First-principles data

## ordered Sc0.5Ga0.5N (space group P3m1, no. 156)
r2SCAN results
m_h* (harmonic average over directions): 2.507 m₀

## PbLaAlO4 (space group I4mm, no. 107)
PBEsol results
m_h* (harmonic average over directions): 0.626 m₀
Hill-averaged shear modulus G_H: 62.09 GPa
E_VRH: 164.6 GPa
elastic stiffness coefficient c11: 251.2 GPa
elastic stiffness coefficient c12: 104.0 GPa

## Ca3AsPO8 (space group R3m, no. 160), +3% strain along [11-20], no Poisson relaxation
PBE results
remark: doubtful
m_h* (harmonic average over directions): 3.040 m₀

## Cs2PbSe3 (space group C2/m, no. 12), at a pressure of 1.5 GPa
WC results
remark: doubtful: the gap is so narrow that the bands may be inverted
m_h* (harmonic average over directions): 0.522 m₀

## Ba3Sn2 (space group P43212, no. 96), [001] axis strained uniaxially by -1%
LDA results
m_h* (harmonic average over directions): 0.793 m₀
energy relative to the unstrained structure: 0.643 meV per atom
uniaxial stress (tension positive): -0.528 GPa

## wurtzite SnC (space group P63mc), -0.75% biaxial strain in the (0001) plane
optB88-vdW results
m_h* (harmonic average over directions): 0.172 m₀
energy relative to the unstrained structure: 1.669 meV per atom
mean biaxial stress (tension positive): -2.142 GPa

## LuNbP2I2 (space group Pm), +4.5% biaxial strain in the (100) plane
LDA results
remark: doubtful
m_h* (harmonic average over directions): 1.480 m₀

## Mg4SnGeSi2O12 (space group P1), +2% biaxial strain in the (100) plane, other dimensions held
LDA results
remark: doubtful
m_h* (harmonic average over directions): 4.000 m₀

## Sn5S7Se3 (space group P3m1)
r²SCAN+D3(BJ) results
m_h* (harmonic average over directions): 0.588 m₀

## ordered Cd0.25Zn0.75Se (space group P-43m, no. 215)
LDA results
m_h* (harmonic average over directions): 0.182 m₀

## Ca3SnI8 (space group P3m1, no. 156), biaxial ε_∥ = -1%, (0001) plane
LDA results
remark: doubtful
m_h* (harmonic average over directions): 1.726 m₀

## Sn3N4 (space group I-43d)
PBEsol results
remark: doubtful
m_h* (harmonic average over directions): 0.881 m₀

## SnGeSi4N8 (space group Pm, no. 6), [100] axis strained uniaxially by +1.2%
GFN1-xTB (tight binding) results
m_h* (harmonic average over directions): 2.354 m₀
energy relative to the unstrained structure: 0.961 meV per atom
uniaxial stress (tension positive): 2.176 GPa

## W4S3Se4Te (space group Cm, no. 8)
rev-vdW-DF2 results
m_h* (harmonic average over directions): 0.932 m₀

## indium monoiodide (InI), nanosheet, +1% in-plane uniaxial strain perpendicular to the shortest lattice vector
PBE results
remark: doubtful
m_h* (harmonic average over directions): 0.279 m₀

## BST 50/50 (BaSrTi2O6) (space group Amm2, no. 38), biaxial ε_∥ = +0.5%, (010) plane
PBEsol results
m_h* (harmonic average over directions): 1.187 m₀
energy relative to the unstrained structure: 0.580 meV per atom
mean biaxial stress (tension positive): 1.653 GPa

## PbFe2TiO6 (space group R3, no. 146)
PBE+U results
m_h* (harmonic average over directions): 1.843 m₀
largest local spin magnetic moment μ_spin: 4.111 μB

## Cd3Zn2S5 (space group R3m), +2% uniaxial strain along [11-20], other dimensions held
PBE results
m_h* (harmonic average over directions): 0.364 m₀
energy relative to the unstrained structure: 2.114 meV per atom
uniaxial stress (tension positive): 1.706 GPa

## YSc2GaN4 (space group C2/m, no. 12), [001] axis strained uniaxially by -1.2%
PBEsol results
m_h* (harmonic average over directions): 0.248 m₀
energy relative to the unstrained structure: 1.456 meV per atom
uniaxial stress (tension positive): -3.342 GPa

## bismuth antimonate (BiSbO4) (space group Cmmm, no. 65)
vdW-DF-cx results
m_h* (harmonic average over directions): 0.701 m₀

## ScLuO3 (space group R-3c, no. 167)
vdW-DF2 results
m_h* (harmonic average over directions): 0.800 m₀

## Mg3SeTe2 (space group C222, no. 21)
PBE results
m_h* (harmonic average over directions): 0.522 m₀

## delafossite AgTaN2, +1% biaxial strain in (11-20), no Poisson relaxation
r2SCAN results
m_h* (harmonic average over directions): 0.352 m₀
energy relative to the unstrained structure: 3.724 meV per atom
mean biaxial stress (tension positive): 4.641 GPa

## marcasite-type iron diphosphide, biaxial ε_∥ = +4.5%, (001) plane
r2SCAN results
remark: doubtful
m_h* (harmonic average over directions): 4.118 m₀

## rhombohedral BiAlO3 (space group R3c)
r²SCAN+D4 results
m_h* (harmonic average over directions): 1.664 m₀

## InGa5N6 (space group Cm, no. 8), [100] axis strained uniaxially by +2%
GLLB-SC results
m_h* (harmonic average over directions): 0.470 m₀

## Zr2TiSiO8 (space group Cmmm, no. 65), -3% strain along [100], no Poisson relaxation
r2SCAN results
m_h* (harmonic average over directions): 1.916 m₀
energy relative to the unstrained structure: 15.95 meV per atom
uniaxial stress (tension positive): -16.14 GPa

## beta-trisilicon tetranitride
GLLB-SC results
m_h* (harmonic average over directions): 1.166 m₀

## ZnSn3O4 (space group P4mm), at 3 GPa
r²SCAN+rVV10 results
m_h* (harmonic average over directions): 0.991 m₀

## GeBi2Te4, nanosheet
PW91 results
m_h* (harmonic average over directions): 0.587 m₀

## GeTiO3 (space group Amm2, no. 38)
LDA results
m_h* (harmonic average over directions): 0.752 m₀

## Pb3SnTe4 (space group P4/mmm, no. 123), biaxial ε_∥ = +2.4%, (001) plane
PBE results
m_h* (harmonic average over directions): 0.111 m₀
mean biaxial stress (tension positive): 2.326 GPa